We ran MS2 on the neutral V(Nb) defect in NbWS₄ [P6̄m2, hexagonal] (24-atom cell) and found that its mean density of states in a window of roughly ±0.4 eV centred on E_F is 0.264 states/eV per atom.
When the neutral Vac(S) defect (site 1 of 8) in VW₂NbS₈ [P3m1, trigonal] (36-atom cell) is calculated with GGA-PBE, the mean density of states in a window of roughly ±0.4 eV centred on E_F is 0.322 states/eV per atom, the electron spin polarization in an energy window around E_F is -14.26 %, the M_tot per cell is 2.627 Bohr magnetons and the largest local magnetic moment (spin contribution) is 0.830 Bohr magnetons.